Crystal  Symmetry  Case  Method  Remark  Result
[Ga(C2H7NO)(OH)(H2O)3]²⁺(aq)  -  octahedral, singlet, ligand bound by 1 alcohol OH and 1 amine N, protonated at coordinated alcohol O; ligand, in any protonation state: ethanolamine  B3LYP-D4/C-PCM with 12 explicit outer waters  -  ⟨r(Ga–N_amine)⟩ 2.073 Å; mean bond length from Ga to the ligand's alcohol OH 2.083 Å; mean Ga–O(hydroxo) distance 1.907 Å; ⟨r(Ga–OH2)⟩ 2.024 Å; number of solute–H···OH₂ hydrogen bonds to the outer waters 8; H-bond count with outer waters (solute as acceptor) 2
free film of rock salt (Fm-3m) AlN  -  bare, from bulk and surface energies alone  r2SCAN on r2SCAN+rVV10 geometries  the same calculation in r2SCAN+rVV10 missed its lab check; rough under about 2 nm  thickness below which it is more stable than the wurtzite (P63mc) phase (at that phase's density) 0.71 nm
amorphous In-Ga-Zn-O (In:Ga:Zn = 2:2:1)  -  In atom (bonded to 6 O and 1 H; to 6 O without the defect; 2.08 Å from the defect) at interstitial H (charge -1; as H on metal; nearest metals Zn at 1.9 Å, In at 1.9 Å, In at 2.1 Å, In at 3.2 Å and In at 3.3 Å)  DFT-r2SCAN  such values missed their lab check, which had only other elements; a learned potential made the glass; usually not the lowest form at this charge; the sign means little, as η is near 1  C_Q(¹¹⁵In) -126 MHz; electric field gradient asymmetry parameter 0.91
amorphous gallium-zinc oxide (1:1 Ga:Zn)  -  Zn atom (neighbours O at 1.97, 1.98 and 2.06 Å; H at 1.65 Å; nearest metal Ga at 2.93 Å; 1.65 Å from the defect) at interstitial H (charge -1; as H on metal; nearest metals Zn at 1.7 Å, Zn at 1.9 Å, Ga at 2.4 Å, Ga at 3.2 Å and Zn at 3.3 Å)  LAK on r2SCAN geometries  such values missed their lab check; a learned potential made the glass; usually not the lowest form at this charge  electric quadrupole interaction constant C_Q(⁶⁷Zn) 26.2 MHz; electric field gradient asymmetry parameter 0.28
a single Cu adatom at a close-packed step of fcc Co(100)  -  -  transition-state theory on RPBE  the same calculation in r2SCAN+rVV10 missed its lab check on barriers  single-path rate of terrace migration by hopping at 25 °C 860000 s⁻¹; single-path rate of terrace migration by hopping at 100 °C 1.7e+07 s⁻¹; single-path rate of terrace migration by hopping at 250 °C 5.4e+08 s⁻¹; single-path rate of terrace migration by hopping at 400 °C 3.6e+09 s⁻¹
amorphous Ta36Si14N50 with one added Zr atom  -  relaxed from the largest voids, site-averaged  RPBE on r2SCAN geometries  not checked against measurements; a learned potential made the glass; the glass settled further at some sites  solution energy with respect to elemental bulk Zr -1.56 eV
hydrogen-passivated Si(100)-2×1 surface with a single H on every dimer atom  -  C atom (in C3H7O; bonded to 3 H and C; one of 2 alike) of reacted acetone (turned into C3H7O (with H from the slab, on Si)), at a coverage of 0.85/nm²  HSE06 ΔSCF on r2SCAN+rVV10 geometries  not checked against measurements; other products may be lower  core-level C 1s binding-energy shift (relative to C bonded to 3 H and C in gaseous acetone) -1.70 eV
reaction N2H4* → 2 NH2* on Ir(111) precovered with 1.2 (MeCp) per nm²  -  surface cell area 1.61 nm²  harmonic transition-state theory on RPBE//rev-vdW-DF2  any barrier to entering the layer is left out  log10 of the reactive uptake coefficient at 300 °C, excluding site blocking by the layer -2.8
gas-phase dissociative electron attachment e⁻ + Sb(SiMe3)3 → Sb(SiMe3)2⁻ + SiMe3  -  -  r2SCAN-D4//ωB97X-D3(BJ)  not checked against measurements  thermodynamic threshold (T = 0 K) 0.86 eV
AbBcBbA BcCaCcB-stacked bilayer MoSi2N4 with parallel layer orientation  -  planes listed from the bottom, A/B/C for anions, doped via symmetric top and back gates, Fermi-Dirac smearing of 300 K, coordinates frozen, lower vacuum potential subtracted from upper, both extrapolated to halfway between the outermost atoms  rev-vdW-DF2  the same calculation in r2SCAN+rVV10 missed its lab check  potential step at a hole density of 3×10¹³ cm⁻² 14.1 mV; potential step at a hole density of 1×10¹³ cm⁻² 42.5 mV; potential step at a hole density of 0.3×10¹³ cm⁻² 91.9 mV; electrostatic potential step without doping 135.6 mV; step in electrostatic potential with 0.3×10¹³ excess electrons per cm² 82.0 mV; step in electrostatic potential with 1×10¹³ excess electrons per cm² 37.2 mV
the reaction SiIOCH(CH2N(CH3)2)(CH3)* → dmap* + SiI* on Ni/Si-terminated NiSi(111)  -  dmap: 1-dimethylamino-2-propoxide  RPBE//rev-vdW-DF2  close to its periodic image, so may depend on the cell's size; the barrier may be too low, as DFT didn't follow the whole path  activation barrier relative to the adsorbed reactant 0.32 eV
amorphous Al2O3 bearing 7.2 OH groups per square nanometer  -  C atom (bonded to 3 H and C; C-C 1.48 Å) of intact adsorbed acetone, at a coverage of 0.90/nm²  HSE06 ΔSCF on r2SCAN+rVV10 geometries  not checked against measurements; one small patch, and a learned potential made the glass; the surface is metastable, as it has a lower form  core-level C 1s binding-energy shift (relative to C bonded to 3 H and C in gaseous acetone) -0.36 eV
CH2C(CH)OH adsorbed on Ru(10-11)  -  -  RPBE//rev-vdW-DF2  the same calculation in rev-vdW-DF2 missed its lab check  ΔE_f (vs. CH4(g), H2O(g), H2(g)) 3.65 eV
ligand-exchange pathway from WF6 + SiH2I2 to WF5I + SiH2FI in the gas phase  -  -  transition-state theory with Eckart tunneling on PBE0-D3(BJ)//ωB97X-D3(BJ)  not checked against measurements  log₁₀ of the second-order rate constant (cm³ molecule⁻¹ s⁻¹) in the infinite-pressure limit at 100 °C -32.7; log₁₀ of the second-order rate constant (cm³ molecule⁻¹ s⁻¹) in the infinite-pressure limit at 200 °C -29.0; log₁₀ of the second-order rate constant (cm³ molecule⁻¹ s⁻¹) in the infinite-pressure limit at 300 °C -26.5; log₁₀ of the second-order rate constant (cm³ molecule⁻¹ s⁻¹) in the infinite-pressure limit at 400 °C -24.8
amorphous In-Ga-Zn-O (In:Ga:Zn = 2:1:2)  -  nearest metal to an H on metal at an O vacancy holding one H (charge +1)  r2SCAN ΔSCF  not checked against measurements; a learned potential made the glass; without the cell's charged background, about 0.2 eV higher per unit of positive charge; some sites include a lasting rearrangement of the glass  Zn 2p ⟨ΔE_b⟩ over 4 Zn sites (zero at the mean Zn binding energy of the film without defects) 0.45 eV; lower end of the range of Zn 2p binding-energy shifts ΔE_b at 4 Zn sites (zero at the Zn mean of the film without defects) 0.07 eV; Zn 2p chemical shift with respect to the average Zn 2p binding energy in the defect-free film, highest of 4 sites where that atom is zinc 0.68 eV
monoclinic HfO2(001) on amorphous SiO2  -  O atom (bonded to 1 Si at 1.64 Å and 2 Hf at 2.00 to 2.35 Å; 3.4 Å from the defect's centre; at the interface) at an O vacancy (charge 0; 0.2 Å into the monoclinic HfO2 from the interface) in a stack  PBEsol ΔSCF on HSE06 geometries  atoms' shifts narrowly missed their lab check; one small model of the interface  ΔE_B(O 1s) relative to the average inside defect-free monoclinic HfO2 0.38 eV; O 1s core-level shift in the initial-state approximation, referenced to the average over interior sites of defect-free m-HfO2 -0.29 eV; final-state (screening) contribution to the O 1s binding-energy shift with respect to the mean peak position inside the monoclinic HfO2 without the defect 0.67 eV
thermal rhodium ALD on Rh(211) with CpRh(ethylene)2 pulsed first and O2 second  -  doses: 10 Pa for 2 s then 100 Pa for 10 s, with 5 s purges  a mean-field microkinetic model on optB88-vdW//rev-vdW-DF2 (worse than guessing on published processes)  this model missed its lab check; every site acts as a step edge in the model; the precursor already loosens a ligand as it lands; the model has no sink for the precursor's carbon, so any that stays limits growth; no sign that the precursor is stable; saturation is unsure, as dense layers rebuild the surface  T_max of the ALD window (temperature scan from 50 to 400 °C) 400 °C
an isolated pair of neutral Si and Ge atoms  -  lowest electronic state found, relative to the separate atoms  scalar-relativistic r2SCAN  not checked against measurements  two-body interaction energy at 0.2 Å separation 8528.5 eV; two-body interaction energy at 0.25 Å separation 5338.7 eV; two-body interaction energy at 0.3 Å separation 3481.7 eV; two-body interaction energy at 0.35 Å separation 2346.6 eV; two-body interaction energy at 0.4 Å separation 1641.2 eV; two-body interaction energy at 0.45 Å separation 1189.8 eV
4H-SiC  P63mc  magnesium diffusing interstitially, path: the lowest for long-range travel within one plane, charge +2  DFT-r2SCAN  not checked against measurements  activation energy for migration 2.50 eV; activation volume for migration (positive when the barrier increases with pressure) 4.0 Å³; rate of change of the diffusion barrier with equibiaxial tensile strain in the (001) plane 85 meV/%; (∂E_m/∂ε)_min over orientations, uniaxial stress along [100], tension positive 18 meV/%; largest (most positive) strain coefficient of the migration energy among orientations, under uniaxial tension along [100] 62 meV/%
polar o-phase (Pca21) ZrO2 (011) film with 8 layers of metal ions and vacuum on both sides  -  polar direction c, 38 Å² surface cell with 1 H⁺ attached to the negative face and 1 F⁻ to the positive face  r2SCAN+rVV10  not checked against measurements  surface energy γ (mean of both faces, relative to the crystal and free HF at 0 K) 1.21 J/m2; energy with respect to the bulk monoclinic (P21/c) phase and isolated HF at 0 K 392.9 meV per cation; energy of the parent bulk crystal relative to the bulk monoclinic (P21/c) phase 34.8 meV per cation
gaseous ClF2  -  name: chlorine difluoride  CCSD(T)//ωB97X-D3(BJ)  not checked against measurements  ionization energy without geometry relaxation 12.64 eV; adiabatic ionisation potential (AIP) 10.72 eV; vertical electron affinity 3.57 eV; EA_ad 4.75 eV; vertical detachment energy of the anion 5.19 eV
amorphous ZrF4 model  -  reaction Zr* + F* + CH4(g) → Zr(CH3)* + HF(g) at a top Zr atom (originally bonded to 6 F), 1.39 nm² surface cell  rev-vdW-DF2//r2SCAN+rVV10  not checked against measurements; one site of one small amorphous model  energy of reaction for ligand uptake 2.44 eV
CsCl-type RhAl(110) carrying a lone Rh adsorbate in every surface cell  -  simulation cell covering 100 Å² of surface  DFT-r2SCAN  not checked against measurements; a wider cell would probably scatter more  k∥-conserving fraction of electron reflection 0.90; electron band-switching probability on reflection 0.08
(Zn, Zr)-codoped w-AlN with Zn on 8.33% and Zr on 8.33% of cation sites  -  zero pressure, one Al40Zn4Zr4N48 SQS, single-domain state  DFT-PBEsol  not checked against measurements  e33 piezoelectric coefficient 1.86 C m⁻²; e31 piezoelectric coefficient -0.70 C m⁻²; e15 piezoelectric coefficient -0.35 C m⁻²; e31,eff of a substrate-clamped thin film -1.42 C m⁻²
low-density amorphous InGaZnO4 (4.75 g/cm³)  -  H atom (neighbours Ga at 1.59 Å (which has 3 O), In at 2.33 Å (5 O); nearest O at 2.60 and 2.71 Å) at an O vacancy holding one H (charge +1; as H on metal; the missing O was bonded to 2 In and 1 Ga; nearest metals Ga at 1.8 Å, In at 2.3 Å, In at 2.4 Å, Ga at 3.3 Å and Zn at 3.4 Å)  HSE06 on r2SCAN geometries  such values missed their lab check, which had only other elements; a learned potential made the glass  ²H quadrupole coupling constant C_Q 0.080 MHz; electric field gradient asymmetry parameter 0.03
GaAs (F-43m) with Ge on 1.56% of the Ga sites (3.4×10²⁰ cm⁻³)  -  periodic array of neutral dopants, at the undoped r2SCAN lattice, no spin-orbit coupling  DFT-r2SCAN  the same calculation in HSE06 missed its lab check  ΔE_BM (pristine host, rigid-band model, equal electron density) 0.667 eV; Drude effective mass of the dopant-free host with as many conduction electrons, modelled with rigid bands 0.176 m₀; unscreened plasma energy E_p for an equal density of conduction electrons in the frozen band structure of the undoped crystal 1.64 eV
the gas-phase reaction AsH2(tBu) + HF → AsH(tBu)F + H2  -  -  PBE0-D3(BJ)  not checked against measurements; the barrier from the reactants' complex may be much higher  apparent enthalpy barrier of the single step at 298 K, relative to infinitely separated reactants 194.1 kJ mol⁻¹; ΔS_act at 298 K, 1 bar (one step, reactants at infinite separation) -133 J/(mol K)
lanthanum- and fluorine-doped HfO2 in the nonpolar Pbcn o-phase (6.25% of cation sites and 3.12% of anion sites, respectively)  -  0 GPa, Hf30La2O62F2 quasirandom supercell, single configuration  r2SCAN+rVV10  -  mean Bader charge on La atoms 2.20 e; mean Bader charge on Hf atoms 2.74 e; mean Bader charge on O atoms -1.37 e; mean Bader charge on F atoms -0.82 e
SiH3I/TiSi(210) (Si termination, lattice parameters b < c < a)  -  -  detailed balance with unit sticking on optB88-vdW//rev-vdW-DF2  the same calculation in rev-vdW-DF2 missed its lab check on binding energies  log10 of the desorption rate constant in s⁻¹ at 200 °C -0.6; log10 of the desorption rate constant in s⁻¹ at 300 °C 2.4; log10 of the desorption rate constant in s⁻¹ at 400 °C 4.5
ScAl3  Pm-3m  free-standing (110) slab, 0.72 nm thick,, 5-atomic-layer slab, Al termination on both surfaces, ordered Cl overlayer adsorbed on the upper one at a coverage of 4.2 atoms/nm²  DFT-r2SCAN  this method missed its lab check on elements' work functions  mean work function φ (upper and lower surfaces) 4.22 eV
benzotriazole adsorbed on α-cristobalite SiO2(101) with 4.9 single silanols per nm²  -  molecular adsorption, coverage 0.61 nm⁻²  rev-vdW-DF2//r2SCAN+rVV10  the same calculation in r2SCAN+rVV10 missed its lab check  adsorption energy E_ads (negative = exothermic) -1.09 eV
Nb  Im-3m  Nb migration by the vacancy mechanism, self-diffusion  PBEsol on r2SCAN geometries  not checked against measurements  E_m (3D) 0.57 eV